Calculated properties

According to r2SCAN, a freestanding 0.21 nm thick membrane with (11-20) surface orientation, made of Pd2Al3 in P-3m1 (1 monolayer, 300 K, transport along [1-100]) (remark: not checked against measurements) has a Sharvin conductance per width GSh/W at a Fermi-level offset of -0.2 eV of 2.50 G₀/nm, a Sharvin conductance per width GSh/W at a Fermi-level offset of -0.1 eV of 2.67 G₀/nm, a Sharvin conductance per width GSh/W at a Fermi-level offset of +0.1 eV of 2.98 G₀/nm and a Sharvin conductance per width GSh/W at a Fermi-level offset of +0.2 eV of 2.87 G₀/nm.
According to r²SCAN+rVV10, polar orthorhombic (Pca21) Hf0.5Zr0.5O2 with Ca on 6.25% of the cation sites and Ta on 12.5% of the cation sites (zero pressure, one Hf13Zr13Ta4Ca2O64 SQS) has a mean static dielectric constant at fixed strain of 24.2, an εa at fixed strain (static, long axis) of 21.1, a static relative permittivity εr along the b axis at constant strain of 26.4 and a static k value along the polar c axis at fixed strain of 25.0.
According to HISS, the Ca–Si complex (Ca_Ga–Si_Ga) in gallium nitride (GaN) (net spin moment: 1 μB for charge +1, 0 μB for charge 0) (remark: such values missed their lab check) has a reorganization energy in charge state +1, from the optimized geometry of charge state 0 of 0.70 eV, an electron–phonon coupling strength (Huang–Rhys factor) in charge state +1, from the geometry of charge state 0 of 18, an effective mode energy in charge state +1, one-dimensional +1/0 configuration coordinate of 34 meV, a reorganization energy in charge state 0, from the optimized geometry of charge state +1 of 0.76 eV, an electron–phonon coupling strength (Huang–Rhys factor) in charge state 0, from the geometry of charge state +1 of 18 and an effective mode energy in charge state 0, one-dimensional +1/0 configuration coordinate of 37 meV.
According to DD-PBE0 on HSE06 geometries, the Mg–Mg complex (Mg_Si–Mg_Si) in 4H-silicon carbide in P63mc (4H, charge state +1, S = 5/2, hexagonal and quasi-cubic Si sites, approximately Cs symmetry) has a total spin population on the C atoms of 4.54 electrons, a total spin population on the Mg atoms of 0.26 electrons and a total spin population on the Si atoms of 0.20 electrons.
According to HSE06 on r²SCAN geometries, a Zn atom (bonded to 4 O; 3.70 Å from the defect) at an O vacancy holding two H (charge +2; as one H on metal and a hydroxyl; the missing O was bonded to 1 Ga and 3 Zn; nearest metals Ga at 1.7 Å, Zn at 2.3 Å, Zn at 2.8 Å, Zn at 3.0 Å and Zn at 3.4 Å) in amorphous gallium zinc oxide with an atomic Ga:Zn ratio of 1:2 (remark: such values missed their lab check; a learned potential made the glass) has a zinc-67 quadrupolar coupling C_Q of -11.9 MHz.
At the r²SCAN+rVV10 level, one Cl2 molecule in glassy TiSi2O6 (at one cell's bottleneck, in a ring of 7 Si and 7 O atoms, centred 1.69 Å from the nearest atom of the undisturbed glass, closest contact Cl to O 2.75 Å, at the transition state) (remark: a learned potential made the glass; for the intact gas, which may also react with the glass) shows a Bader charge q_mol of the molecule of -0.01 e, an intramolecular bond length of 1.990 Å, a maximum host-atom displacement of 1.10 Å and a strain energy stored in the glass of 0.90 eV.
According to r²SCAN on HSE06 geometries, the Al–Zn complex (Al_Sn–Zn_Sn) in rutile tin dioxide (charge -2, spin 1/2, about Cs symmetry, nucleus: Al with 6 O at 1.88 to 2.01 Å, part of the defect, 2.01 Å from the atom with the most spin) (remark: the isotropic part lacks core polarization) has a ²⁷Al isotropic hyperfine coupling constant of -17.5 MHz and a ²⁷Al dipolar hyperfine coupling b (A∥ = a_iso + 2b) of 0.86 MHz.
According to r²SCAN on HSE06 geometries, the Li–Li complex (Li_Al–Li_Al) in aluminum nitride (AlN) (charge -1, spin 1/2, about C1 symmetry, nucleus: N with 1 N at 1.40 Å, 2 Al at 1.93 to 1.94 Å and 1 Li at 2.03 Å, 1.4 Å from the atom with the most spin) (remark: the ground state is unsure) has a Voronoi atomic spin population ρ of 0.373 electrons.
At the RPBE on rescaled PBEsol geometries level, a freestanding 1.13 nm thick membrane with (111) surface orientation, made of platinum (Pt) in Fm-3m (slab of 5 atomic layers, ordered Cl adlayer (7.5 atoms/nm²) on the top surface, 300 K, transport along [1-21]) (remark: not checked against measurements; the adsorbed atoms are so close that they probably repel and overlap) shows a width-normalized ballistic conductance of 21.7 G₀/nm, a ballistic conductance normalised to cross-sectional area of 1.46 ×10¹⁵ S/m², a ballistic conductance per unit area normalised by its bulk value of 0.716, a bulk-normalized conductivity (CRTA, same τ as bulk) of 0.472 and a ballistic conductance relative to the clean film along the same crystal direction of 0.832.
At the PBEsol level, a single C adatom on the Ir(110) surface (remark: the same calculation in r2SCAN+rVV10 missed its lab check on barriers) shows an Ea for hopping along the fast-diffusion direction of 0.886 eV.
According to r²SCAN+rVV10 with HSE06 band edges, S-site Bi in ordered GeSe0.25S0.75 in P-1 (ordered alloy, Wyckoff position 2i, coordinated by 3 Ge at a mean distance of 2.43 Å, growth conditions minimizing its formation energy, μ_Bi = -0.37 eV and μ_S = -0.6 eV referenced to the elemental phases) (remark: not checked against measurements) has a defect formation energy at the valence band maximum (q = +3) of 2.44 eV, a defect formation energy at the valence band maximum (q = 0) of 2.02 eV, a defect formation energy at the valence band maximum (q = -1) of 2.55 eV and a formation energy with the Fermi level at midgap of 1.74 eV.
At the r²SCAN molecular dynamics level, the recoil ejection of AlF2 from the surface of reconstructed a-Al2O3 surface with OH, further modified with 5.4 HF per nm² (single-trajectory MD, 10.2 eV recoil of the whole AlF2 group along the outward surface normal, 2 Al-O and 1 Al-F bonds to the surface, Al 1.29 Å below the highest atom, 1.11 nm² cell, 0 K, departing fragment including ligands taken along by the kicked atoms and excluding any that broke off) (remark: may be off, as the trajectory didn't conserve energy well; a learned potential made the glass) shows a magnetic moment within the departing fragment's atomic spheres at 135.04 fs of 0.00 μ_B, a magnetic moment within the departing fragment's atomic spheres at 165.04 fs of 0.00 μ_B, a magnetic moment within the departing fragment's atomic spheres at 189.19 fs of 0.00 μ_B, a magnetic moment within the departing fragment's atomic spheres at 221.09 fs of 0.00 μ_B and a magnetic moment within the departing fragment's atomic spheres at 269.17 fs of 0.00 μ_B.
According to HSE06 ΔSCF on r²SCAN+rVV10 geometries, a C atom (bonded to 3 H and Hf) of intact adsorbed HfCp2Me2 on OH-terminated m-HfO2(-111) (terminal OH: 2.3 nm⁻², bridging OH: 2.3 nm⁻²) (adsorbed at an areal density of 0.76/nm²) (remark: not checked against measurements) has a core-level C 1s binding-energy shift (relative to C bonded to 3 H and Hf in gaseous HfCp2Me2) of -0.12 eV.
According to r²SCAN+rVV10, the reaction ScI* + 2 F* → Sc vacancy + ScF2I(g) at a top Sc atom (originally bonded to 6 F) on ScF3(100) (6-fold coordinated site) (cell area 1.62 nm²) (remark: not checked against measurements; includes a rearrangement of the surface; the vacancy's form may be peculiar to r2SCAN+rVV10) has an energy cost of releasing the etch product from the surface into the gas phase of 4.74 eV.
According to HISS, the F_N centre near the interface of Al2O3-capped GaN(0001) (4.7 Å into the GaN from its (0001) gallium-face interface with Al2O3 (interface 1)) (remark: one site in one model; shallow levels aren't counted) has a charge state with minimum formation energy at the GaN VBM of 2 e and a q(EF = E_CBM), GaN of 0.00 e.
At the DD-PBE0 on HSE06 geometries level, the Al–vacancy complex (Al_Y–V_O) in cubic yttrium oxide (charge -1, spin 1/2, on the Y site with 6 O at a mean 2.28 Å, about C1 symmetry, nucleus: Y with 5 O at 2.24 to 2.36 Å, with the most spin) shows a Voronoi atomic spin population ρ of 0.224 electrons.